compound  space group  system  method  remark  result
N1 Ti1  Fm3̄m, cubic  in compression along [100], other stresses relaxed  DFT-r2SCAN  past the first instability in r2SCAN  compressive true stress σ_true at 14% compressive strain 177.9 GPa; compressive true stress σ_true at 16% compressive strain 225.6 GPa; compressive true stress σ_true at 18% compressive strain 280.0 GPa; compressive true stress σ_true at 20% compressive strain 342.8 GPa; compressive true stress σ_true at 22% compressive strain 410.5 GPa; compressive true stress σ_true at 24% compressive strain 475.9 GPa
Ga2O3  C2/m  β-gallia-type structure, axes b < c < a, β = 104°, in compression along [010], other stresses relaxed  DFT-r2SCAN  past the first instability in r2SCAN  compressive true stress σ_true at 12% compressive strain 47.2 GPa; compressive true stress σ_true at 14% compressive strain 58.0 GPa; compressive true stress σ_true at 16% compressive strain 70.9 GPa; compressive true stress σ_true at 18% compressive strain 84.5 GPa; compressive true stress σ_true at 20% compressive strain 100.6 GPa; compressive true stress σ_true at 22% compressive strain 118.3 GPa